Crystal & Case & Functional & Remark & ¹⁷O quadrupole coupling constant (C_Q) [MHz] \\
\hline
amorphous-phase InGaZnO$_{4}$ & O atom (bonded to 2 In and 1 Ga; 3.77 Å from the defect) (the lower in coupling of 2 such) at interstitial H (charge +1; as a hydroxyl; nearest metals Ga at 2.3 Å, In at 2.7 Å, In at 2.8 Å, Ga at 2.8 Å and In at 3.0 Å) & HSE06 on r²SCAN geometries & such values missed their lab check; a learned potential made the glass & 5.95 \\